Simulation summary

Q: What does r2SCAN+rVV10 give for tetragonal (P42/nmc) HfO2 with Y on 12.5% of the cation sites, Ge on 6.25% of the cation sites and compensating vacancies on 3.12% of the O sites (stress-free, one quasi-random Hf26Y4Ge2O62 cell) (remark: the tetragonal cell is distorted, and is tetragonal only on average)?
A: The mean BEC of Y is 3.94 e, the mean BEC of Hf is 5.18 e, the mean BEC of Ge is 3.86 e and the mean BEC of O is -2.55 e.

Q: What does r2SCAN+rVV10 give for HfO$_{2}$ in the monoclinic P21/c phase, Y substituting on 3.12% of cation sites and F on 1.56% of anion sites (stress-free, Hf$_{31}$YO$_{63}$F SQS supercell, one configuration)?
A: The mean BEC of Y is 3.93 e, the mean BEC of Hf is 5.12 e, the mean BEC of O is -2.56 e and the mean BEC of F is -1.52 e.